Calculated properties

tetragonal GaIr₂Nb₂Sb in I-42d; MACE-MPA-0+D3(BJ) (machine-learned potential); formation enthalpy -0.41 eV per atom
rhombohedral BiLa₃O₁₂Pb₂Sn₂ in R3; DFT-r2SCAN; hole conductivity effective mass (directional harmonic mean) 1.787 mₑ